{"compound": "ordered ZnS0.5Se0.5", "space_group": "P-4m2, No. 115", "method": "DFT-LDA", "minimum optical phonon frequency ω_min at the Γ point (imaginary modes negative) [1/cm]": 80.97}
{"compound": "Zr2As3PS12", "space_group": "Pm, No. 6", "system": "[001], [010] shear strain component = +0.75%", "method": "r2SCAN+D3(BJ)", "minimum optical phonon frequency ω_min at the Γ point (imaginary modes negative) [1/cm]": 51.08, "average high-frequency dielectric constant": 6.276, "n_avg (long-wavelength limit, mean over directions)": 2.505}
{"compound": "Na4H3F", "space_group": "P4/mmm", "system": "+1.5% shear strain between [110] and [001]", "method": "DFT (PBEsol)", "minimum optical phonon frequency ω_min at the Γ point (imaginary modes negative) [1/cm]": 100.7}
{"compound": "MoVTiC2", "space_group": "R3m, No. 160", "method": "PET-OMAD-S (machine-learned potential)", "minimum optical phonon frequency ω_min at the Γ point (imaginary modes negative) [1/cm]": 135.1}
{"compound": "ordered Ge0.25Si0.75", "space_group": "P2/m, No. 10", "system": "-1% uniaxial deformation along [100]", "method": "GFN1-xTB (tight binding)", "minimum optical phonon frequency ω_min at the Γ point (imaginary modes negative) [1/cm]": 66.86}
{"compound": "Ga3Mg", "space_group": "Pm-3m, No. 221", "method": "r2SCAN meta-GGA", "minimum optical phonon frequency ω_min at the Γ point (imaginary modes negative) [1/cm]": 95.52}
{"compound": "ordered In0.2Ga0.8As0.4Sb0.6", "space_group": "I-4m2, No. 119", "method": "DFT (PBEsol)", "minimum optical phonon frequency ω_min at the Γ point (imaginary modes negative) [1/cm]": 33.41}
{"compound": "HgTe", "space_group": "P3221", "system": "-1% biaxial strain in the (0001) plane", "method": "r2SCAN meta-GGA", "minimum optical phonon frequency ω_min at the Γ point (imaginary modes negative) [1/cm]": 20.53}
{"compound": "ordered Sc0.25Al0.25Ga0.5N", "space_group": "Pm, No. 6", "method": "PET-OMat-S+D3(BJ) (machine-learned potential)", "minimum optical phonon frequency ω_min at the Γ point (imaginary modes negative) [1/cm]": 140.1}
{"compound": "SbGaPAs", "space_group": "R3m, No. 160", "method": "PET-OMAD-S (machine-learned potential)", "minimum optical phonon frequency ω_min at the Γ point (imaginary modes negative) [1/cm]": 49.70}
{"compound": "Re3Si", "space_group": "Pm-3n, No. 223", "method": "MACE-MPA-0 (machine-learned potential)", "minimum optical phonon frequency ω_min at the Γ point (imaginary modes negative) [1/cm]": -72.07}
{"compound": "Ni4Pt2FeMn", "space_group": "C2/m, No. 12", "method": "MACE-MPA-0 (machine-learned potential)", "minimum optical phonon frequency ω_min at the Γ point (imaginary modes negative) [1/cm]": 76.90}
{"compound": "AlW2Ti", "space_group": "Fm-3m, No. 225", "method": "MACE-MPA-0 (machine-learned potential)", "minimum optical phonon frequency ω_min at the Γ point (imaginary modes negative) [1/cm]": 69.09}
{"compound": "ordered W0.5Mo0.5O3", "space_group": "Amm2, No. 38", "system": "at a pressure of 4.5 GPa", "method": "DFT (PBE)", "minimum optical phonon frequency ω_min at the Γ point (imaginary modes negative) [1/cm]": 52.91, "average high-frequency dielectric constant": 6.017, "n_avg (long-wavelength limit, mean over directions)": 2.453}
{"compound": "AgNaO", "space_group": "F-43m, No. 216", "system": "-2% isotropic strain within the (001) plane", "method": "DFT (PBEsol)", "minimum optical phonon frequency ω_min at the Γ point (imaginary modes negative) [1/cm]": 131.9}
{"compound": "CuIr2", "space_group": "I4/mcm, No. 140", "method": "DFT (PBEsol)", "minimum optical phonon frequency ω_min at the Γ point (imaginary modes negative) [1/cm]": 56.77}
{"compound": "niobium(IV) selenide", "system": "2D slab, in-plane uniaxial ε = +1%, ⊥ shortest lattice translation", "method": "optB88-vdW", "minimum optical phonon frequency ω_min at the Γ point (imaginary modes negative) [1/cm]": 121.7}
{"compound": "B1 cadmium(II) selenide", "system": "+2.4% uniaxial deformation along [111]", "method": "DFT (PBE)", "minimum optical phonon frequency ω_min at the Γ point (imaginary modes negative) [1/cm]": 76.69}
{"compound": "HgCuPt2", "space_group": "Fm-3m, No. 225", "method": "PET-MAD-S 1.6 (machine-learned potential)", "minimum optical phonon frequency ω_min at the Γ point (imaginary modes negative) [1/cm]": 97.13}
{"compound": "Cd3SeTe2", "space_group": "P-3m1", "method": "PET-OMAD-S (machine-learned potential)", "minimum optical phonon frequency ω_min at the Γ point (imaginary modes negative) [1/cm]": 28.93}
{"compound": "Pt3W", "space_group": "I4/mmm, No. 139", "system": "(001)-plane biaxial strain: -2.25%, cell clamped out of plane", "method": "DFT (PBE)", "minimum optical phonon frequency ω_min at the Γ point (imaginary modes negative) [1/cm]": 119.2}
{"compound": "ordered Rb0.5Na0.5MgF3", "space_group": "P4/mmm, No. 123", "method": "PET-MAD-S 1.6 (machine-learned potential)", "minimum optical phonon frequency ω_min at the Γ point (imaginary modes negative) [1/cm]": -50.59}
{"compound": "beta-quartz GeO2", "space_group": "P6222", "method": "DFT (PBE)", "minimum optical phonon frequency ω_min at the Γ point (imaginary modes negative) [1/cm]": -108.4}
{"compound": "ordered AlP0.25As0.5Sb0.25", "space_group": "Amm2, No. 38", "method": "GFN1-xTB (tight binding)", "minimum optical phonon frequency ω_min at the Γ point (imaginary modes negative) [1/cm]": -42.73}